1. MoGeSi (I4mm), (110) surface, 4.6 Å film: BLYP (remark: doubtful: it includes the strain energy of another functional's geometry) surface energy per unit area 1.13 J m-2
2. W2GeSi3(010) slab (Amm2, no. 38), film 9.1 angstroms in thickness: GGA-PBE (remark: doubtful: it includes the strain energy of another functional's geometry) surface energy per unit area 2.06 J m-2
3. ZnSiCS(11-20) slab (R3m, no. 160), film 4.9 angstroms in thickness: PBE+D3(BJ) (remark: doubtful: it includes the strain energy of another functional's geometry) surface energy per unit area 1.44 J m-2
4. Cd2ZnS3(100) slab (C2, no. 5), film 12.0 angstroms in thickness: revPBE (remark: doubtful: it includes the strain energy of another functional's geometry) surface energy per unit area 0.36 J m-2
5. beta-diniobium nitride(10-10) slab, film 9.1 angstroms in thickness: GGA-PBEsol surface energy per unit area 3.01 J m-2
6. Ni2GeSi (P21), (001) surface, 9.2 Å film: DFT-LDA (remark: doubtful: it includes the strain energy of another functional's geometry) surface energy per unit area 1.10 J m-2
7. RhPd(110) slab (P4/mmm, no. 123), film 9.6 angstroms in thickness: GGA-PBE (remark: doubtful: it includes the strain energy of another functional's geometry) surface energy per unit area 2.00 J m-2
8. rock salt yttrium antimonide(001) slab, film 12.2 angstroms in thickness: GGA-PBEsol surface energy per unit area 0.64 J m-2